DFT results

Compound; Space group; System; Theory; Remark; Result; experiment
LaIrSi₃; I4mm; Ge_Si (5-fold site), 1/15 substitution; DFT-r2SCAN; -; substitution energy 0.14 eV; -
Ba₆SiGeO₁₀; I4̄2m; -; DFT-PBEsol; -; computed bandgap energy 3.13 eV; -
NiPS₃; -; neutral V_P in a sheet, periodic cell with 30 atoms; DFT (LDA); doubtful; "thickness between the outermost atoms 3.429 Å; average outward breathing displacement of the defect's nearest neighbours -0.377 Å; greatest distance moved by any host atom 1.055 Å"; -
AuSe(010); C2/m; 3.7 Å thick layer; DFT (LDA); -; "nearest-neighbor distance averaged over all atoms 2.417 Å; film thickness t from the outermost nuclear positions 3.253 Å; smallest interatomic separation 2.415 Å"; -
SrCu₂S₂(100); I4/mmm; 11.2 Å thick layer; DFT-PBEsol; -; surface energy 0.91 J/m^2; -
SnO; Pmn2₁; 2D slab, 3-layer stack; PBE+D3(BJ); doubtful; hole effective mass m_h* harmonically averaged over directions 1.860 m0; -
2H-LiNbS2; P63/mmc; (10-10) surface, 8.7 Å film; DFT-PBE; -; WF 4.30 eV; -
Ga3Al2As5; Cm; (010) surface, 4.0 Å film; SevenNet-l3i5 (machine-learned potential); -; surface energy 0.50 J/m^2; -
LuInO₃; R3̄; -; DFT-PBEsol; -; "ρ 8.522 g/cm^3; nearest-neighbor distance averaged over all atoms 2.149 Å; unit-cell edge length a 5.577 Å; lattice constant c 14.66 Å; average bond length from In to its 3 closest atoms 2.144 Å"; LuInO3 (P63cm): density = 8.3 g/cm³
Cd₃Hg₃Be₅ZnS₁₂; P31m; -; HSE06@PBE; -; computed bandgap energy 1.78 eV; -
ZrTi3Si8; C222; neutral Si vacancy (site 1 of 3), 24-atom cell, from the pure elements; DFT-PBE; -; defect formation enthalpy ΔH_f 2.49 eV; -
ZrTiSi₄(110); F222; 4.3 Å thick layer; RPBE; -; DOS within ~0.2 eV of E_F 0.450 states/eV per atom; -
MgCd5O6; Cm; -; DFT-PBE; -; average bond length from Cd to its 4 closest atoms 2.216 Å; -
SnSi5C6; P3m1; -; DFT-PBE; -; "computed largest gap near E_F 0.727 eV; computed ε(lowest unoccupied) − ε(highest occupied) 0.727 eV"; -
TiCoNiSi₆; Cm; -; DFT-r2SCAN; -; DOS within ~0.4 eV of E_F 0.277 states/eV per atom; -
GeSi3; P2/m; B substituting for Si (next to 1 Ge and 3 Si), 1 in 24; PET-OMAD-S (machine-learned potential); -; substitution energy 0.37 eV; -
NbW₄(110); I4/mmm; 6.7 Å thick layer; MACE-MPA-0 (machine-learned potential); -; surface energy 3.05 J/m^2; -
LaCI; C2/m; -; PET-OMat-S (machine-learned potential); doubtful: it includes the strain energy of another functional's geometry; formation energy -1.01 eV/atom; -
BiSb₃S₄Te₂; -; 2D slab; HSEsol; doubtful; ionisation energy 6.42 eV; -
Ga3AsSb2; Pm; Ti substituting for Ga (site 3 of 6), 1 in 12; DFT-PBE; doubtful: it includes the strain energy of another functional's geometry; substitution energy 1.12 eV; -
GaAl₃As₂SbP; Pm; neutral Asᵢ, periodic cell with 32 atoms; DFT-PBE; -; computed ε(lowest unoccupied) − ε(highest occupied) 0.000 eV; -
Sr₃As₄(010); Fdd2; 4.4 Å thick layer; WC; -; electron affinity (EA) 2.35 eV; -
Co₂IrAl₃; P3̄m1; -; DFT-PBE; -; V/N 12.3 Å^3/atom; -
Cu₂HfP₂; P3̄m1; O_P, 1/12 substitution; DFT-PBEsol; -; DOS within ~0.4 eV of E_F 0.187 states/eV per atom; -
HfZr3O8; Amm2; -; mBJ; -; "computed largest gap near E_F 5.126 eV; computed ε(lowest unoccupied) − ε(highest occupied) 5.126 eV"; -
B₃N₂P; Cm; neutral B_P (site 2 of 2), periodic cell with 36 atoms; DFT-PBE; -; "average outward breathing displacement of the defect's nearest neighbours -0.147 Å; greatest distance moved by any host atom 0.238 Å"; -
baddeleyite (ZrO₂); -; -; revPBE; doubtful: it includes the strain energy of another functional's geometry; formation energy -3.32 eV/atom; formation enthalpy = -261.5 kcal/mol (monoclinic, 298 K)
Ta₂AsP; Imm2; neutral P_As, 36-atom cell, chemical potentials of the pure elements; DFT-PBE; doubtful: it includes the strain energy of another functional's geometry; defect formation enthalpy ΔH_f -1.01 eV; -
K₃B₂Ta₂NbO₁₂; Amm2; -; DFT-r2SCAN; -; formation energy -2.86 eV/atom; -
GeSb₂Se₄; R3m; 2D slab, 2-layer stack; rev-vdW-DF2; doubtful; WF 5.80 eV; -
Re₂Ni₄GaAl; C2/m; -; DFT-PBEsol; -; V/N 12.2 Å^3/atom; -
KCaCO₃F(112̄0); P6̄m2; 7.7 Å thick layer; DFT (LDA); -; electron affinity (EA) 2.24 eV; -